Computed values

1. Mo_Ti-doped cubic SrTiO3 (Pm-3m) at 12.5% Ti-site occupancy (2.1×10^21 cm^-3), neutral dopants arranged periodically, fixed undoped r2SCAN cell, without spin-orbit interaction: LAK on r2SCAN geometries (remark: not checked against measurements; its carriers are neither clearly free nor bound) net magnetic moment per dopant 2 Bohr magnetons, local magnetic moment of Mo 1.33 Bohr magnetons, magnetic moment on the neighbours of Mo 0.00 Bohr magnetons
2. Zn-doped 3C-SiC (F-43m, 7.6×10²⁰ cm⁻³, 1.56% of C sites substituted), neutral dopants arranged periodically, fixed undoped r2SCAN cell, without spin-orbit interaction: TASK on r2SCAN geometries (remark: not checked against measurements) net magnetic moment per dopant 2 Bohr magnetons, local magnetic moment of Zn 0.40 Bohr magnetons, magnetic moment on the neighbours of Zn 0.43 Bohr magnetons
3. InP (F-43m) with Pb on 6.25% of the In sites (1.2×10²¹ cm⁻³), periodic array of neutral dopants, at the undoped r2SCAN+rVV10 lattice, no spin-orbit coupling: TASK on r2SCAN geometries (remark: not checked against measurements; its carriers are neither clearly free nor bound) net magnetic moment per dopant 0.97 Bohr magnetons, local magnetic moment of Pb 0.16 Bohr magnetons, magnetic moment on the neighbours of Pb 0.47 Bohr magnetons
4. AlSb (space group F-43m) doped with 2.7×10²⁰ cm⁻³ Si occupying 1.56% of the Al sublattice, non-SOC calculation, ordered array of charge-neutral dopants, undoped r2SCAN+rVV10 cell parameters: TASK on r2SCAN geometries (remark: not checked against measurements) net magnetic moment per dopant 0.82 Bohr magnetons, local magnetic moment of Si 0.13 Bohr magnetons, magnetic moment on the neighbours of Si 0.21 Bohr magnetons
5. SiGe (space group F-43m) doped with 7.3×10²⁰ cm⁻³ Mn occupying 3.12% of the Si sublattice, ordered alloy, periodically repeated neutral dopants, lattice constants fixed at the undoped r2SCAN values, no SOC: r2SCAN meta-GGA (remark: not checked against measurements; its carriers are neither clearly free nor bound) net magnetic moment per dopant 3 Bohr magnetons, local magnetic moment of Mn 3.70 Bohr magnetons, magnetic moment on the neighbours of Mn -0.42 Bohr magnetons
6. Be-doped 3C-SiC (F-43m) with 3.12% of the C sites substituted (1.5×10²¹ cm⁻³), periodic dopant array, charge state q = 0, cell fixed to the undoped r2SCAN lattice, local symmetry -42m, no SOC: TASK on r2SCAN geometries (remark: not checked against measurements; another form is close in energy, and other methods may prefer it) net magnetic moment per dopant 2 Bohr magnetons, local magnetic moment of Be 0.44 Bohr magnetons, magnetic moment on the neighbours of Be 0.41 Bohr magnetons
7. InGaZnO4 (R3m) with V on 11.1% of the In sites (1.4×10²¹ cm⁻³), crystal with Ga and Zn in separate layers, periodic array of neutral dopants, at the undoped r2SCAN lattice, site symmetry m, no spin-orbit coupling: TASK on r2SCAN geometries (remark: not checked against measurements; another form is close in energy, and other methods may prefer it; the relaxation didn't fully converge) net magnetic moment per dopant 2 Bohr magnetons, local magnetic moment of V 1.99 Bohr magnetons, magnetic moment on the neighbours of V -0.17 Bohr magnetons
8. InP (space group F-43m) doped with 6.1×10²⁰ cm⁻³ Sn occupying 3.12% of the P sublattice, non-SOC calculation, ordered array of charge-neutral dopants, undoped r2SCAN+rVV10 cell parameters: TASK on r2SCAN geometries (remark: not checked against measurements; its carriers are neither clearly free nor bound) net magnetic moment per dopant 0.74 Bohr magnetons, local magnetic moment of Sn 0.15 Bohr magnetons, magnetic moment on the neighbours of Sn 0.07 Bohr magnetons
9. GaP (F-43m) with C on 1.56% of the Ga sites (3.9×10²⁰ cm⁻³), periodic array of neutral dopants, at the undoped r2SCAN lattice, no spin-orbit coupling: TASK on r2SCAN geometries (remark: not checked against measurements) net magnetic moment per dopant 0.28 Bohr magnetons, local magnetic moment of C 0.05 Bohr magnetons, magnetic moment on the neighbours of C 0.06 Bohr magnetons
10. 2H-MoTe2 (P63/mmc) with a substitutional As_Te density of 4.1×10²⁰ cm⁻³ (1.56% of the Te sublattice), ordered uncharged dopants in a bulk layered crystal, r2SCAN+rVV10-optimized lattice of the undoped material, spin-orbit effects ignored: r2SCAN on r2SCAN+rVV10 geometries (remark: not checked against measurements) net magnetic moment per dopant 0.38 Bohr magnetons, local magnetic moment of As 0.04 Bohr magnetons, magnetic moment on the neighbours of As 0.09 Bohr magnetons
11. Re-doped InGaZnO4 (R3m, 11.1% of Ga sites substituted, 1.4×10²¹ cm⁻³), Ga/Zn layer-ordered crystal, periodic neutral dopants on C_s sites, pristine r2SCAN cell, no SOC: LAK on r2SCAN geometries (remark: not checked against measurements; another form is close in energy, and other methods may prefer it) net magnetic moment per dopant 4 Bohr magnetons, local magnetic moment of Re 2.98 Bohr magnetons, magnetic moment on the neighbours of Re 0.39 Bohr magnetons
12. Mn-doped Si3Ge (P-4m2, 2.08% of Si sites substituted, 7.5×10²⁰ cm⁻³), ordered alloy, periodic neutral dopants, site beside 2 Si and 2 Ge, undoped r2SCAN lattice, site symmetry mm2, no SOC: HSE06 on r2SCAN geometries (remark: not checked against measurements; another form is close in energy, and other methods may prefer it; unreliable, as the coarse k-mesh may polarize the carriers falsely; its carriers are neither clearly free nor bound) net magnetic moment per dopant 3 Bohr magnetons, local magnetic moment of Mn 3.94 Bohr magnetons, magnetic moment on the neighbours of Mn -0.46 Bohr magnetons
13. InAs (space group F-43m) doped with 5.6×10²⁰ cm⁻³ Zr occupying 3.12% of the In sublattice, periodic array of neutral dopants, at the undoped r2SCAN+rVV10 lattice, site symmetry 222, no spin-orbit coupling: r2SCAN meta-GGA (remark: not checked against measurements; another form is close in energy, and other methods may prefer it; dopant states pin the Fermi level, so the carrier count is an estimate) net magnetic moment per dopant 0.93 Bohr magnetons, local magnetic moment of Zr 0.50 Bohr magnetons, magnetic moment on the neighbours of Zr -0.04 Bohr magnetons
14. 4H polytype of SiC (P6₃mc) in which manganese occupies 1.56% of the silicon sites (7.6×10²⁰ dopants per cm³), periodic supercell, dopant charge state q = 0, k site next to 4 C, undoped r2SCAN cell parameters, site point group 3m, SOC not included: TASK on r2SCAN geometries (remark: not checked against measurements; another form is close in energy, and other methods may prefer it) net magnetic moment per dopant 3 Bohr magnetons, local magnetic moment of Mn 3.26 Bohr magnetons, magnetic moment on the neighbours of Mn -0.40 Bohr magnetons
15. orthorhombic MgZnO2 (Pmc2₁) doped with Mo at 3.12% of the Mg sites, i.e. 6.6×10²⁰ Mo per cm³, ordered alloy, periodic array of neutral dopants, at the undoped r2SCAN lattice, site symmetry 1, no spin-orbit coupling: r2SCAN meta-GGA (remark: not checked against measurements; another form is close in energy, and other methods may prefer it) net magnetic moment per dopant 3 Bohr magnetons, local magnetic moment of Mo 2.34 Bohr magnetons, magnetic moment on the neighbours of Mo 0.23 Bohr magnetons
16. AlP (space group F-43m) doped with 7.6×10²⁰ cm⁻³ Ge occupying 3.12% of the P sublattice, periodic dopant array, charge state q = 0, cell fixed to the undoped r2SCAN lattice, local symmetry -43m, no SOC: TASK on r2SCAN geometries (remark: not checked against measurements; another form is close in energy, and other methods may prefer it; its carriers are neither clearly free nor bound) net magnetic moment per dopant 0.99 Bohr magnetons, local magnetic moment of Ge 0.19 Bohr magnetons, magnetic moment on the neighbours of Ge 0.08 Bohr magnetons
17. ZnTe:Ga (F-43m, [Ga] = 1.1×10²¹ cm⁻³, 6.25% of the Zn sublattice), non-SOC calculation, ordered array of charge-neutral dopants, undoped r2SCAN+rVV10 cell parameters: HSE06 on r2SCAN geometries (remark: not checked against measurements; unreliable, as the coarse k-mesh may polarize the carriers falsely; its carriers are neither clearly free nor bound) net magnetic moment per dopant 1 Bohr magnetons, local magnetic moment of Ga 0.26 Bohr magnetons, magnetic moment on the neighbours of Ga 0.40 Bohr magnetons